DFT results

Q: What does r2SCAN with HSE06 band edges give for Ba3Ir on amorphous ZrO2 (remark: a learned potential made the glass; doubtful)?
A: The hole barrier is 4.35 eV.

Task: estimate the r2SCAN with HSE06 band edges result for a Ru3Ti electrode on amorphous ZrO2 (remark: a learned potential made the glass; doubtful).
Answer: hole barrier 3.63 eV

Q: What does r2SCAN with HSE06 band edges give for a CrHf electrode on amorphous HfSiO4 (remark: a learned potential made the glass; doubtful)?
A: The hole barrier is 4.85 eV.

Q: What does r2SCAN with hybrid band edges give for an amorphous Si0.7La0.3O1.35N0.34/4H-SiC gate stack (remark: a learned potential made the glass)?
A: The hole barrier is 0.886 eV.

Q: What does r2SCAN with HSE06 band edges give for a Pd electrode on amorphous Al2O3 (remark: a learned potential made the glass; doubtful)?
A: The hole barrier is 3.34 eV.

Task: estimate the r2SCAN with hybrid band edges result for an amorphous Si0.8La0.2O1.38N0.35/4H-SiC gate stack (remark: a learned potential made the glass).
Answer: hole barrier 1.25 eV

Task: estimate the r2SCAN with HSE06 band edges result for a Be electrode on amorphous ZrO2 (remark: a learned potential made the glass; doubtful).
Answer: hole barrier 4.20 eV

Task: estimate the r2SCAN with hybrid band edges result for an amorphous Si0.6La0.4O1.1N0.47/4H-SiC gate stack (remark: a learned potential made the glass).
Answer: hole barrier 0.589 eV

Task: estimate the r2SCAN with hybrid band edges result for an amorphous Mg0.5Si0.5O0.91N0.39/4H-SiC gate stack (remark: a learned potential made the glass).
Answer: hole barrier 1.11 eV

Q: What does r2SCAN with HSE06 band edges give for a BePt electrode on amorphous ZrO2 (remark: a learned potential made the glass; doubtful)?
A: The hole barrier is 3.75 eV.

Q: What does r2SCAN+rVV10 with HSE06 band edges give for Ru(11-20)/Bi2Se3 monolayer (remark: the sheet didn't stay whole; this method failed a lab check: a barrier's change between two contacts, against spectra)?
A: The hole barrier is 1.41 eV.

Task: estimate the r2SCAN with HSE06 band edges result for an AuCu electrode on amorphous HfO2 (remark: a learned potential made the glass; doubtful).
Answer: hole barrier 3.48 eV

Task: estimate the r2SCAN with hybrid band edges result for an amorphous B2Ti2O7/GaN gate stack (remark: a learned potential made the glass).
Answer: hole barrier 1.61 eV

Q: What does r2SCAN with HSE06 band edges give for Ca3Y on amorphous HfO2 (remark: a learned potential made the glass; doubtful)?
A: The hole barrier is 4.63 eV.

Q: What does r2SCAN with HSE06 band edges give for an AlPt electrode on amorphous HfSiO4 (remark: a learned potential made the glass; doubtful)?
A: The hole barrier is 4.37 eV.

Task: estimate the r2SCAN with HSE06 band edges result for a Pt3Mg electrode on amorphous ZrO2 (remark: a learned potential made the glass; doubtful).
Answer: hole barrier 3.27 eV

Task: estimate the r2SCAN with HSE06 band edges result for a Ca electrode on amorphous HfO2 (remark: a learned potential made the glass; doubtful).
Answer: hole barrier 4.65 eV

Task: estimate the r2SCAN with HSE06 band edges result for MgRu on amorphous Al2O3 (remark: a learned potential made the glass; doubtful).
Answer: hole barrier 4.96 eV

Task: estimate the r2SCAN with hybrid band edges result for an amorphous Y0.6Si0.4O1.24N0.31/4H-SiC gate stack (remark: a learned potential made the glass).
Answer: hole barrier 1.35 eV

Task: estimate the r2SCAN with HSE06 band edges result for a Pt electrode on amorphous SiO2 (remark: a learned potential made the glass; doubtful).
Answer: hole barrier 4.12 eV

Task: estimate the r2SCAN with hybrid band edges result for an amorphous Al0.9Y0.1O1.09N0.27/4H-SiC gate stack (remark: a learned potential made the glass).
Answer: hole barrier 1.91 eV

Q: What does r2SCAN+rVV10 with HSE06 band edges give for Ru(10-11)/PbI2 monolayer (remark: the sheet didn't stay whole; this method failed a lab check: a barrier's change between two contacts, against spectra)?
A: The hole barrier is 1.64 eV.

Task: estimate the r2SCAN+rVV10 with HSE06 band edges result for Pt(110) (Fm-3m)/CsPbCl3(100) (Pm-3m), coincidence cell 4 (remark: this method failed a lab check: a barrier's change between two metals on one substrate).
Answer: hole barrier 0.231 eV

Q: What does r2SCAN with HSE06 band edges give for a CaW electrode on amorphous ZrO2 (remark: a learned potential made the glass; doubtful)?
A: The hole barrier is 4.35 eV.